First-principles data

compound	symmetry	system	method	remark	integrated spin density summed over all Hf sites [electrons]	integrated spin density summed over all O sites [electrons]	integrated spin density summed over all Si sites [electrons]
hafnia	No. 29	hafnium-site silicon, charge state -1, total spin 1/2, approximate point group C1	r2SCAN on HSE06 geometries	the electron may be partly the host's own	0.06	0.34	0.60